compound, case, functional, remark, result
Ti substituting for Al at the (112)[1-10] symmetric tilt grain boundary in θ-CuAl2, one solute atom per 0.83 nm², DFT-PBEsol, not checked against measurements; the fracture surfaces are metastable, "free-surface minus interface segregation energy per solute atom (Rice-Wang, negative = embrittling), with the most stable site on either fracture surface 0.27 eV"
interstitial B at the metastable form of the coincidence interface of Al-terminated θ-CuAl2(001) with N-terminated WC-type TaN(0001), "one solute atom per 1.08 nm², with TaN strained 0.1% and -3.7% to fit a 3:15 surface-cell match at 15° rotation", RPBE, "the same calculation in r2SCAN missed its lab check; an idealized interface, with no sites tried inside the TaN; the clean interface may be only metastable; a lower structure may exist; the fracture surfaces are metastable; the conductor would break within itself first", "change in ideal work of separation per segregant atom, Rice-Wang thermodynamic model, segregant on the CuAl2 fracture surface (negative if embrittling) -0.18 eV"
S substituting for Sc at the metastable form of the coincidence interface of Al3Sc(111) with N-terminated wurtzite AlN(000-1), "one solute atom per 1.16 nm², matched at 4:13 surface cells, rotated by 13.9°, AlN strained by 3.2% and 3.2%", DFT-PBEsol, "the same calculation in r2SCAN missed its lab check; an idealized interface, with no sites tried inside the AlN; the clean interface may be only metastable; the conductor would break within itself first; the fracture surfaces are metastable", "change in ideal work of separation per segregant atom, Rice-Wang thermodynamic model, segregant on the Al3Sc fracture surface (negative if embrittling) -0.96 eV"
N-doped Σ13 (431)[-111] symmetric tilt grain boundary in fcc Cu, 1 solute atom per 0.98 nm², RPBE, only its sign in r2SCAN was checked against measurements, "free-surface minus interface segregation energy per solute atom (Rice-Wang, negative = embrittling), with the most stable site on either fracture surface -0.32 eV"
Sn at the Σ5 (210)[001] symmetric tilt grain boundary in bcc Mo, one solute atom per 0.89 nm², DFT-r2SCAN, only its sign was checked against measurements, "free-surface minus interface segregation energy per solute atom (Rice-Wang, negative = embrittling), with the most stable site on either fracture surface -2.04 eV; W_sep(segregated) − W_sep(clean), solute at the lowest-energy site on either fracture surface -0.37 J/m^2"
Ni at the Cu(111)/TiN(111) coincidence interface with Ti-terminated TiN, "one solute atom per 0.66 nm², with TiN strained -2.4% and -2.4% to fit a 4:3 surface-cell match at 30° rotation", DFT-r2SCAN, "this method missed its lab check; an idealized interface, with no sites tried inside the TiN; the conductor would break within itself first", "change in ideal work of separation per segregant atom, Rice-Wang thermodynamic model, segregant on the TiN fracture surface (negative if embrittling) 0.49 eV; ΔW_sep (solute on the TiN fracture surface) 0.12 J/m^2"
P at the coincidence interface of Rh(111) with Ta-terminated WC-type TaN(0001), "one solute atom per 1.00 nm², matched at 16:13 surface cells, rotated by 13.9°, TaN strained by 1.5% and 1.5%", DFT-r2SCAN, "this method missed its lab check; an idealized interface, with no sites tried inside the TaN; the host has moments that may be an artifact; the conductor would break within itself first", "change in ideal work of separation per segregant atom, Rice-Wang thermodynamic model, segregant on the TaN fracture surface (negative if embrittling) -1.70 eV; ΔW_sep (solute on the TaN fracture surface) -0.27 J/m^2"
Si substituting for Al at the coincidence interface of Al-terminated θ-CuAl2(001) with O-terminated α-quartz SiO2(0001), "one solute atom per 1.08 nm², with SiO2 strained 3.5% and -0.4% to fit a 3:5 surface-cell match at 15° rotation", DFT-r2SCAN, "this method missed its lab check; an idealized interface, with no sites tried inside the SiO2; the partner has distorted; the fracture surfaces are metastable; the conductor would break within itself first; the bare oxygen-rich face may have a lower form", "change in ideal work of separation per segregant atom, Rice-Wang thermodynamic model, segregant on the CuAl2 fracture surface (negative if embrittling) 0.16 eV; ΔW_sep (solute on the CuAl2 fracture surface) 0.02 J/m^2"
substitutional Ta on Si sites at the (011) twin boundary of C54-TiSi2, "solute coverage of one atom per 1.13 nm², a < b < c setting", RPBE, not checked against measurements; the fracture surfaces are metastable, "free-surface minus interface segregation energy per solute atom (Rice-Wang, negative = embrittling), with the most stable site on either fracture surface -0.58 eV"
interstitial O at the Σ3 (112)[1-10] symmetric tilt grain boundary in L12 Al3Sc, 1 solute atom per 1.64 nm², DFT-PBEsol, not checked against measurements; the cut leaves faces that lie above the crystal's plain ones, "free-surface minus interface segregation energy per solute atom (Rice-Wang, negative = embrittling), with the most stable site on either fracture surface -0.47 eV"
"RuAl (CsCl prototype), Σ5 (210)[001] symmetric tilt grain boundary, interstitial C", 1 solute atom per 1.19 nm², RPBE, not checked against measurements, "free-surface minus interface segregation energy per solute atom (Rice-Wang, negative = embrittling), with the most stable site on either fracture surface -0.62 eV"
zinc at the [1-10] tilt Σ11 (113) symmetric coincidence-site-lattice grain boundary in FCC Ir, 1 solute atom per 0.86 nm², DFT-PBEsol, only its sign in r2SCAN was checked against measurements, "free-surface minus interface segregation energy per solute atom (Rice-Wang, negative = embrittling), with the most stable site on either fracture surface -1.13 eV"
S substituting for Si at the (114)[1-10] symmetric tilt grain boundary in C11b WSi2, one solute atom per 0.82 nm², RPBE, not checked against measurements, "ΔW_sep per solute atom (Rice-Wang), as-cleaved solute site, negative for embrittlement -1.26 eV"
Mo in hcp Ru at the symmetric tilt grain boundary with boundary plane (10-13) and rotation axis [1-210], 1 solute atom per 0.67 nm², DFT-PBEsol, only its sign in r2SCAN was checked against measurements, "free-surface minus interface segregation energy per solute atom (Rice-Wang, negative = embrittling), with the most stable site on either fracture surface 0.03 eV"
O segregant at the coincidence interface between Rh(111) and β-Si3N4(0001), "one solute atom per 1.56 nm², with Si3N4 strained 2% and 2% to fit a 25:3 surface-cell match at 30° rotation", DFT-r2SCAN, "this method missed its lab check; an idealized interface, with no sites tried inside the Si3N4; the host has moments that may be an artifact", "Rice-Wang ΔW_sep per solute, solute retained on the cleaved Rh surface (< 0 embrittling) -0.45 eV; solute-induced change in work of separation, with the solute on the Rh side after fracture -0.05 J/m^2"
Zr substituting for Ni at the Σ9 (221)[1-10] symmetric tilt grain boundary in CsCl-type NiAl, 1 solute atom per 0.74 nm², RPBE, "not checked against measurements; a lower, rearranged form isn't counted; the cut leaves faces that lie above the crystal's plain ones", "ΔW_sep per solute atom (Rice-Wang), as-cleaved solute site, negative for embrittlement -0.82 eV"
Cl substituting for Co at the Σ9 (221)[1-10] symmetric tilt grain boundary in fluorite CoSi2, one solute atom per 1.27 nm², RPBE, not checked against measurements, "ΔW_sep per solute atom (Rice-Wang), as-cleaved solute site, negative for embrittlement -3.93 eV"
Mn segregated to the coincidence interface between Cu(111) and Ti(0001), "one impurity atom per 0.66 nm², near-coincidence match of 4:3 surface cells, in-plane rotation 30°, misfit accommodated by straining the titanium -0.6% and -0.6%", DFT-PBEsol, "the same calculation in r2SCAN missed its lab check; an idealized interface, with no sites tried inside the Ti; the conductor would break within itself first", "Rice-Wang ΔW_sep per solute, solute retained on the cleaved Ti surface (< 0 embrittling) 0.67 eV"
S substituting for Ti at the coincidence interface of C54 TiSi2(001) with two sheets of graphene, "one solute atom per 0.59 nm², matched at 1:4 surface cells, rotated by 0.1°, graphene strained by -2.8% and -3.4%, with a the shortest axis and c the longest", r2SCAN+rVV10, "the same calculation in r2SCAN missed its lab check; an idealized interface, with no sites tried inside the graphene", "change in ideal work of separation per segregant atom, Rice-Wang thermodynamic model, segregant on the TiSi2 fracture surface (negative if embrittling) -1.50 eV; ΔW_sep (solute on the TiSi2 fracture surface) -0.41 J/m^2"
B substituting for Si at the Σ11 (113)[1-10] symmetric tilt grain boundary in fluorite NiSi2, one solute atom per 0.72 nm², DFT-r2SCAN, not checked against measurements, "free-surface minus interface segregation energy per solute atom (Rice-Wang, negative = embrittling), with the most stable site on either fracture surface 0.78 eV; W_sep(segregated) − W_sep(clean), solute at the lowest-energy site on either fracture surface 0.17 J/m^2; surface segregation energy from a substitutional site in bulk NiSi2, solute at its most stable site on either fracture surface (negative if bound) -0.27 eV"
W segregated to the coincidence interface between Mo(110) and Ti(0001), "one impurity atom per 1.05 nm², near-coincidence match of 15:14 surface cells, in-plane rotation 0.4°, misfit accommodated by straining the titanium 1.4% and -0.6%", DFT-PBEsol, "the same calculation in r2SCAN missed its lab check; an idealized interface, with no sites tried inside the Ti; the partner has distorted; a lower, rearranged form isn't counted", "Rice-Wang ΔW_sep per solute, solute retained on the cleaved Mo surface (< 0 embrittling) 0.78 eV"
F segregated at the Σ9 (221)[1-10] symmetric tilt grain boundary in fcc Rh, 1 solute atom per 0.87 nm², DFT-PBEsol, only its sign in r2SCAN was checked against measurements, "ΔW_sep per solute atom (Rice-Wang), as-cleaved solute site, negative for embrittlement -2.03 eV"
W at the coincidence-site interface joining Mo(001) to TiN(001), "one solute atom per 0.79 nm², with TiN strained -0.7% and -0.7% to fit a 8:9 surface-cell match at 45° rotation", RPBE, "the same calculation in r2SCAN missed its lab check; an idealized interface, with no sites tried inside the TiN", "Rice-Wang ΔW_sep per solute, solute retained on the cleaved Mo surface (< 0 embrittling) -0.13 eV"
Mg at the Σ5 (310)[001] symmetric tilt grain boundary in fcc Al, one solute atom per 1.01 nm², RPBE, only its sign in r2SCAN was checked against measurements, "free-surface minus interface segregation energy per solute atom (Rice-Wang, negative = embrittling), with the most stable site on either fracture surface 0.18 eV"